First-principles data

Within PBEsol+D3(BJ), InGaAl4N2P4 (space group Cm) is found to have a calculated band gap of 0.67 eV.
Within HISS, Hf2InZn(110) (space group P4/mmm, no. 123) (10.7 Å slab) is found to have a calculated band gap of 0.00 eV.
Within DFT-HSE06, IrNi2PdSi2 (space group P4mm, no. 99) is found to have a calculated band gap of 0.00 eV.
Within DFT-HSE06, the (010) surface of EuIrSn2 (space group Cmcm) (16.5 Å film) is found to have a calculated band gap of 0.00 eV.
Co3FeGe (space group Cmcm, no. 63) was studied in HSE03, where its calculated band gap equals 0.00 eV.
Within DFT-PBEsol, Ba2PdSr (space group Immm, no. 71) is found to have a calculated band gap of 0.00 eV.
Zn2Se3O (space group Pn-3m) was studied in revTPSS, where its calculated band gap equals 0.00 eV.
Within DFT-HSE06, ordered Zr0.75Ti0.25O2 (space group Immm, no. 71) is found to have a calculated band gap of 4.15 eV.
Within DFT-PBEsol, ordered Hf0.5Zr0.5O2(110) (space group I41/amd, no. 141) (5.3 Å slab) is found to have a calculated band gap of 2.16 eV.
Rh3ScY2 (space group Cmmm, no. 65) was studied in DFT-HSE06, where its calculated band gap equals 0.00 eV.
Within HSE12s, NiCo2Pd (space group P3m1) is found to have a calculated band gap of 0.00 eV.
Within DFT-HSE06, Ge2Zn2Zr(001) (space group Cmcm, no. 63) (7.6 Å slab) is found to have a calculated band gap of 0.00 eV.
InMgZn(11-20) (space group P-6m2, no. 187) (13.9 Å slab) was studied in DFT (LDA), where its calculated band gap equals 0.00 eV.
Within DFT-HSE06, MgPd3Sc2(101) (space group P4/mmm, no. 123) (9.3 Å slab) is found to have a calculated band gap of 0.00 eV.
Within DFT-HSE06, ordered Mg0.25Cd0.25Zn0.5Te0.375Se0.625 (space group Pm, no. 6) is found to have a calculated band gap of 1.43 eV.
The (010) surface of YIrSi (space group Pnma) (4.2 Å film) was studied in DFT-HSE06, where its calculated band gap equals 0.00 eV. Measurements on bulk YIrSi (Pnma) find a band gap of 0 eV (a metal, no gap).
Within MGGAC, the (010) surface of Ca4PBr5 (space group C2/m) (8.3 Å film) is found to have a calculated band gap of 2.61 eV.
Within evGW0@r²SCAN, Hf4TeSe3H4I4 (space group R3m) is found to have a calculated band gap of 2.82 eV.
The (110) surface of WMnFeAl (space group F-43m) (4.1 Å film) was studied in PBEsol+DMFT, where its calculated band gap equals 0.00 eV.
Within DFT-HSE06, Ag2Pd3Sn(010) (space group Cmmm, no. 65) (6.1 Å slab) is found to have a calculated band gap of 0.00 eV.
Within DFT-r2SCAN, Hf2Ag5Au3 (space group Amm2) is found to have a calculated band gap of 0.00 eV.
CNNb2(11-20) (space group P3m1, no. 156) (7.7 Å slab) was studied in DFT-r2SCAN, where its calculated band gap equals 0.00 eV.
ordered AlP0.75As0.25(11-20) (space group P3m1, no. 156) (9.7 Å slab) was studied in DFT-HSE06, where its calculated band gap equals 2.46 eV.
Within HISS+SOC, AgScTe2(11-20) (space group R3m, no. 160) (8.4 Å slab) is found to have a calculated band gap of 2.09 eV.